Q: What does r2SCAN meta-GGA give for CaGaGe (P63/mmc)?
A: The phonon energy below which half of the resistivity at 77 K lies is 6.5 meV.

Task: estimate the PBEsol+SOC result for Ir3MoTi4 (I4/mmm, tetragonal).
Answer: phonon energy below which half of the resistivity at 77 K lies 13 meV

Task: estimate the r2SCAN meta-GGA result for ThSi (Pnma).
Answer: phonon energy below which half of the resistivity at 77 K lies 10 meV

Q: What does PBEsol+SOC give for zeta′-Au5Sn?
A: The phonon energy below which half of the resistivity at 77 K lies is 5.9 meV.

Q: What does r2SCAN meta-GGA give for Ni3Sn-type MoRh3?
A: The phonon energy below which half of the resistivity at 77 K lies is 20 meV.

Task: estimate the r2SCAN meta-GGA result for Ru4Sn6Y (I-42m, tetragonal).
Answer: phonon energy below which half of the resistivity at 77 K lies 10 meV

Task: estimate the DFT (PBEsol) result for Ca2Ni7P4 (Pmn21).
Answer: phonon energy below which half of the resistivity at 77 K lies 17 meV

Q: What does r2SCAN meta-GGA give for C2OTi3 (C2/m, monoclinic)?
A: The phonon energy below which half of the resistivity at 77 K lies is 28 meV.